| Formula | Symmetry | Functional | Result |
|---|---|---|---|
| monoclinic Ca6SeS5 | #12 | r2SCAN with spin–orbit coupling | depth of the split-off band below the valence-band maximum 0.16 eV; valence-band spin-splitting energy 0.00 meV; k-linear spin-splitting coefficient of the valence band 0.00 eV Å; conduction-band spin splitting 0.00 meV; spin-splitting coefficient α for conduction electrons 0.00 eV Å |
| hexagonal In3PdRu2Sc3 | #189 | r²SCAN | bare plasma frequency ω_pl 3.30 eV; RMS Fermi velocity 3.00 ×10⁵ m/s; ρλ 15.7 ×10⁻¹⁶ Ω m²; plasma frequency along the direction where it is lowest 2.93 eV; maximum plasma energy ħω_p 3.93 eV; resistivity × MFP along the best axis 12.2 ×10⁻¹⁶ Ω m² |